Compound & Space group & Case & Theory & Remark & VBM depth below vacuum [eV] \\
\hline
MgZn2S2Te & Imm2 & (100) facet, 8.0 Å thick layer & HSE06 & - & 5.76 \\
RbScHgBr6 & P312 & (11-20) facet, 14.1 Å thick layer & r2SCAN & - & 7.23 \\
Na2HOBr & P2_1/m & (010) facet, 5.6 Å thick layer & r2SCAN & - & 5.23 \\
Rb4Au2O & C2/m & (010) facet, 6.5 Å thick layer & HSE06 & - & 3.47 \\
BiGaTeO6 & P312 & (11-20) facet, 10.4 Å thick layer & LDA & - & 7.34 \\
YBiO4 & C2/c & (010) facet, 16.6 Å thick layer & vdW-DF-C09 & - & 6.89 \\
Cs2TeCl4I2 & I4/mmm & (101) facet, 12.5 Å thick layer & r2SCAN & - & 5.98 \\
HfTeH2 & R3m & (11-20) facet, 8.9 Å thick layer & LAK & - & 4.92 \\
KRhF6 & R-3m & (11-20) facet, 3.8 Å thick layer & r2SCAN & - & 8.06 \\
ordered Mg0.5Cd0.25Hg0.25Se & P3m1 & (11-20) facet, 10.7 Å thick layer & N12 & - & 5.40 \\
BiAsSe3 & R3m & sheet, 1-layer slab & mBEEF & doubtful & 6.16 \\
Ba2SrS3 & Immm & (100) facet, 11.0 Å thick layer & vdW-DF3-opt2 & - & 4.01 \\
cubic boron arsenide & F-43m & (110) facet, 6.8 Å thick layer & LAK & - & 5.57 \\
CdSnCl6 & R-3 & (11-20) surface, 9.4 Å film & BEEF-vdW & - & 7.87 \\
BeTlCl3 & C2/m & (110) facet, 20.4 Å thick layer & PBEsol & - & 6.87 \\
scandium sesquisulfide & C2/c & (010) facet, 16.3 Å thick layer & r2SCAN & - & 5.92 \\